Simulation summary

LaCu2Si2 in I4/mmm
functional: phonons alone in r²SCAN, at 300 K
r2SCAN electron mean free path at 300 K: 12.6 nm

hexagonal Hg3Y in P63/mmc
functional: phonons alone in r²SCAN, at 300 K
r2SCAN electron mean free path at 300 K: 5.5 nm

hexagonal BePt3Li3B in P-6
functional: phonons alone in r²SCAN, at 300 K
r2SCAN electron mean free path at 300 K: 9.1 nm

cubic OsTcZr2 in Fm-3m
functional: phonons alone in r²SCAN, at 300 K
r2SCAN electron mean free path at 300 K: 23.2 nm

trigonal K2H in P-3m1
functional: phonons alone in r²SCAN, at 300 K
r2SCAN electron mean free path at 300 K: 42.0 nm

tetragonal ReTi2B2 in P4/mbm
functional: phonons alone in r²SCAN, at 300 K
r2SCAN electron mean free path at 300 K: 18.3 nm

orthorhombic Ga3RhLa in Cmcm
functional: phonons alone in r²SCAN, at 300 K
r2SCAN electron mean free path at 300 K: 8.6 nm

trigonal GaCu2Ho2Si in P3m1
functional: phonons alone in r²SCAN, at 300 K
r2SCAN electron mean free path at 300 K: 6.2 nm

cubic Pd3Ac in Pm-3m
functional: phonons alone in r²SCAN, at 300 K
r2SCAN electron mean free path at 300 K: 30.0 nm

tetragonal Zn2BaGeSi in I4mm
functional: phonons alone in r²SCAN, at 300 K
r2SCAN electron mean free path at 300 K: 11.4 nm

low-temperature Ir2LaSi2
functional: phonons alone in r²SCAN, at 300 K
r2SCAN electron mean free path at 300 K: 12.7 nm

Pd2Hg in Cmmm
functional: phonons alone in r²SCAN, at 300 K
r2SCAN electron mean free path at 300 K: 25.2 nm

MgRuAs in P4/nmm
functional: phonons alone in r²SCAN, at 300 K
r2SCAN electron mean free path at 300 K: 2.3 nm

hexagonal Zn3Pa in P63/mmc
functional: phonons alone in r²SCAN, at 300 K
r2SCAN electron mean free path at 300 K: 2.8 nm

AlB2-type LuB2 in P6/mmm
functional: phonons alone in r²SCAN, at 300 K
r2SCAN electron mean free path at 300 K: 11.9 nm

tetragonal NiLi2Si in P4/nmm
functional: phonons alone in r²SCAN, at 300 K
r2SCAN electron mean free path at 300 K: 6.8 nm